| crystal | symmetry | theory | θD from elastic constants [K] |
|---|---|---|---|
| B3PAsSb | Cm | MACE-MPA-0 (machine-learned potential) | 479.5 |
| Ca4FeMnNiC5 | Cm | PET-OMat-S (machine-learned potential) | 394.1 |
| CdHg2S3 | Cmc21 | r2SCAN meta-GGA | 174.8 |
| MgAu8Al2 | C2/m | DFT (PBEsol) | 196.3 |